{"compound": "LaThSe2", "space_group": "P4/mmm", "method": "GGA-PBEsol", "V/N [Å³ per atom]": 26.1}
{"compound": "W2IrAl2", "space_group": "I4/mmm, tetragonal", "method": "Meep, on r²SCAN", "dense L/S contrast of the mask [%]": 94.1, "mask-induced best-focus difference between two pitches [nm]": 5.1}
{"compound": "Mo(PO4)N", "space_group": "P4/n, tetragonal", "method": "r²SCAN+rVV10", "D_calc [g/cm^3]": 4.08, "E_hull (compound itself excluded from the hull) [meV/atom]": 47, "cohesive energy [eV atom⁻¹]": 5.54}
{"compound": "Sn2Sb (101)", "space_group": "I41/amd, tetragonal", "method": "r²SCAN+rVV10", "specific surface energy [J/m²]": 0.54}